Calculated properties

GGA-PBEsol predicts that CaZn2Ge2 [P4/nmm] has a formation energy of -0.4 eV atom⁻¹.